BaGe2PN5 (P212121); r2SCAN+rVV10; magnetic moment 0.0 μ_B/atom
barium indium uranium sulfide (Ba₂InUS₆) (Pmn2₁, No. 31); r²SCAN; bulk modulus B0 50 GPa
calcium mercury oxide (CaHgO₂) (R3̄m, No. 166); r²SCAN; bulk modulus B0 77 GPa
Fe5AlB2 (I4/mcm), (001) surface; r²SCAN; electron work function 4.1 eV